Computed values

LaCN2F (Cmcm) was studied in PET-OMAD-S (machine-learned potential), where its volume equals 13 Å³ per atom. AgLa2Y (P4mm) was studied in rMS-RPBEl, where its density of states within about 0.2 eV of the Fermi level equals 1.367 states/eV per atom and its mean Fermi velocity equals 2.771 10⁵ m/s.